Task: estimate the rev-vdW-DF2 result for the dissociation of adsorbed SiCl3I into adsorbed SiCl2I and Cl on the Co/Si-terminated CoSi2(110) surface (remark: not checked against measurements).
Answer: reaction energy (each species adsorbed separately) -1.26 eV

Q: What does DFT (LDA) give for ZrO2 + 6.25 at.% Ca + 12.5 at.% Nb (cation basis), orthorhombic Pbca, antipolar (no applied stress, one SQS realization with cell contents Zr26Nb4Ca2O64) (remark: not checked against measurements)?
A: The shortest edge of the pseudocubic cell is 4.979 Å, the middle edge of the pseudocubic cell is 5.030 Å and the longest edge of the pseudocubic cell is 5.207 Å.

Q: What does optB86b-vdW on r²SCAN geometries give for a substitutional Hf impurity at the Ru site in TiRu (space group Pm-3m) (remark: not checked against measurements; may not be converged with the cell's size)?
A: The solution energy (against bulk Hf and bulk Ru) is 2.59 eV.

Q: What does HSE06 (partly with r²SCAN force constants) + T-matrix and Boltzmann transport give for the C interstitial in monoclinic Ga2O3 (q = +4, w/o free-carrier scattering, directional avg.) (remark: the same calculation in r2SCAN missed its lab check on dopants that give free carriers; the defect's scattering is probably a little low; rough, as a distortion around the defect is nearly unstable)?
A: The lattice thermal conductivity at 300 K (1e17 defects/cm³) is 16.2 W/(m K), the lattice thermal conductivity at 300 K (1e18 defects/cm³) is 15.9 W/(m K), the lattice thermal conductivity at 300 K (1e19 defects/cm³) is 14.1 W/(m K), the lattice thermal conductivity at 300 K (1e20 defects/cm³) is 8.63 W/(m K) and the lattice thermal conductivity at 300 K (1e21 defects/cm³) is 3.24 W/(m K).

Task: estimate the hybrid DFT (HSE06) result for an O vacancy with added N near the interface of nitrided SiO2 on the polar faces of 4H-SiC (0.9 Å into the amorphous SiO2 from interface 1, the Si face, (0001), of 4H-SiC against nitrided SiO2) (remark: one site in one model; not checked against measurements).
Answer: binding energy (positive if bound) relative to a free N atom (charge 0 before and after) 5.04 eV, binding energy (positive if bound) relative to a free N atom (Fermi level at mid-gap of 4H-SiC) 5.26 eV and binding energy (positive if bound) relative to a free N atom (Fermi level at the CBM of 4H-SiC) 6.82 eV

Task: estimate the PBEsol ΔSCF on r²SCAN+rVV10 geometries result for an F atom (in F3W; bonded to W; one of 2 alike) of the adsorbed product of the step WF5* → WF4* + F* (earlier: WF6 dissociates at its bond to F) on clean β-Si3N4(0001) surface (coverage 0.67 × 10¹⁴ cm⁻²) (remark: its lab check passed, but had no case like this; the surface is metastable, as it has a lower form; the product may have lower forms; less sure, as electrons probably drifted into a level that the hole pulls down).
Answer: core-level F 1s binding energy (from the vacuum level of the adsorbate-free surface, calibrated to one measured line) 689.80 eV

Q: What does r²SCAN+rVV10//rev-vdW-DF2 give for the reaction RuCp2* + O* → Ru(cyclo[CCHCHCHCH])(Cp)* + OH* on Ru(10-15) precovered with 8.9 O per nm² (1.69 nm² cell) (remark: the same calculation in rev-vdW-DF2 missed its lab check on clean surfaces' barriers; the layer rearranges into a higher form than its reference, and a lower one may exist; an adsorbate's ring lies on the surface, and has nearly left its metal; the layer rearranges into a lower form than its reference; the layer has a lower arrangement that the search missed; the barrier may be far too high, as the path may not begin at the reactant's lowest pose; the search may have missed a lower arrangement of the layer)?
A: The activation barrier from the separately adsorbed reactants is 1.92 eV.

Q: What does DFT (r2SCAN) give for Sn_i migration in TaN (space group P-6m2)?
A: The Bader charge of Sn (in the lowest state) is -0.20 e, the magnetic moment of Sn (in the lowest state) is 0 μB, the relaxation volume (in the lowest state) is 30.3 Å³, the shortest Sn-N distance (in the lowest state) is 2.01 Å and the shortest Sn-Ta distance (in the lowest state) is 2.46 Å.